DFT results

| Compound | Space group | Theory | Remark | Result |
|---|---|---|---|---|
| tetragonal Ca$_{4}$Sb$_{2}$O (001) with a tetragonal tin (100) overlayer | - | r2SCAN+rVV10 | this method failed a lab check: work of separation | W$_{sep}$ 0.729 J/m² |
| orthorhombic perovskite strontium zirconate | Pnma | HSE06 | - | computed minimum direct band gap 5.34 eV; computed band gap in the presence of spin-orbit coupling 5.31 eV |
| cubic boron phosphide (111)B/hexagonal zinc oxide (0001)A | - | r2SCAN+rVV10 with HSE06 band edges | - | valence band offset (BP relative to ZnO) 2.27 eV; conduction band offset (BP relative to ZnO) 1.70 eV |
| gallium/boron phosphide (110) | - | r2SCAN | - | interfacial energy σ 1.34 J/m² |
| cubic rubidium hydride (100) with a hexagonal carbon (0001) overlayer | - | r2SCAN+rVV10 | - | shortest film–substrate distance 3.53 angstrom; interfacial dipole energy 0.901 eV |
| cubic ceria (111) with a rhombohedral RbTmS$_{2}$ (0001) overlayer | - | r2SCAN+rVV10 | - | W$_{sep}$ 0.453 J/m²; shortest film–substrate distance 3.25 angstrom; interfacial dipole energy -3.01 eV |
| hexagonal pentatitanium trisilicide (10$\bar{1}$0) with a cubic zirconium dodecaboride (110) overlayer | - | r2SCAN+rVV10 | - | W$_{sep}$ 5.22 J/m²; shortest film–substrate distance 2.21 angstrom; contact potential difference (CPD) 0.448 eV |
| trigonal palladium ditelluride (0001) on a cubic cesium tellurium chloride (111) substrate | - | r2SCAN+rVV10 with HSE06 band edges | this method failed a lab check: a barrier's change between two metals on one substrate | n-type Schottky barrier 1.37 eV; p-type Schottky barrier 1.82 eV |